DFT results

Calculations on Pb2MnSiO6 (P2_1/m) with r²SCAN+U (remark: the magnetic order is undecided) yield a maximum on-site magnetic moment of 2.59 Bohr magnetons, a saturation magnetic polarisation Js of 0.26 T and an energy gain of the FM state over the most stable alternative spin configuration of 0.0 meV per magnetic atom.
Calculations on IrCuBe2 (Fm-3m) with r²SCAN yield a volumetric mass density of 11.14 g/cm³, an E_coh per atom of 5.07 eV per atom and an electronic density of states at the Fermi level N(EF) of 0.28 per eV per atom.
Calculations on NaB2F7 (C2/c) (no spin) with PBE yield a formation energy of -2.90 eV per atom.
Calculations on Cs2CuBeF6 (P2_1/m) with a learned potential, which relaxed it where DFT didn't yield a MLIP-relaxed volume of 17.07 Å³/atom, an E_form (relaxed and evaluated with an ML potential) of -2.888 eV per atom and an E_hull (ML potential only, no DFT relaxation) of 6 meV atom⁻¹.
Calculations on rock-salt SnTe (Fm-3m) with r²SCAN yield a volumetric mass density of 6.33 g/cm³, a ΔE vs. competing phases of -47 meV atom⁻¹ and an E_coh per atom of 3.03 eV per atom. Experiment gives it a density of 6.445 g/cm³ (cubic, 298 K) and a cohesive energy of 568 kJ/mol (heats of formation).
Calculations on Cu2AlBS4 (P-42m) with HSE06 yield a calculated lowest direct bandgap of 2.27 eV, a volumetric mass density of 3.72 g/cm³ and a ΔE vs. competing phases of 72 meV atom⁻¹.
With r²SCAN, we obtain for TlMn2FeSe4 (P2) a volumetric mass density of 4.90 g/cm³ and an E_coh per atom of 3.62 eV per atom.
Calculations on PbFCl-type PrOCl with r²SCAN (remark: 4f moments left out) yield a net magnetization of 0.00 Bohr magnetons per atom.
With r²SCAN linear response, mean field, we obtain for CoRh2Se4 (Fd-3m) a linear-response MFA antiferromagnetic transition temperature T_N of 366 K.
With an optimally tuned hybrid with spin-orbit coupling, we obtain for LaAuO2(SeO4) (P-1) a calculated E_gap of 4.09 eV.
With PBE, we obtain for TaSCl3 (Immm) a formation energy of -1.22 eV per atom.
With r²SCAN, we obtain for LiCaCuF6 (R-3) a formation energy of -2.83 eV per atom.